Simulation summary

Within r2SCAN+rVV10, a Hf0.5Zr0.5O2(001) thin-film capacitor (polar Pca2_1 phase) with ZrN(001) electrodes at zero bias (short circuit) (8 cation planes thick, ordered alloy, rock-salt ZrN strained to fit the film, abrupt single-domain model, polarization counted from cubic fluorite, at the interface that the polarization points toward) (remark: not checked against measurements) is found to have an areal density of contacts between oxygen in the film and zirconium in the electrode of 7.6 per nm², a shortest contact distance between film O and electrode Zr atoms of 2.13 angstrom, a mean interfacial bond length between film O and electrode Zr of 2.15 angstrom, an areal density of contacts between hafnium in the film and nitrogen in the electrode of 3.8 per nm², a shortest contact distance between film Hf and electrode N atoms of 2.33 angstrom and a mean interfacial bond length between film Hf and electrode N of 2.36 angstrom.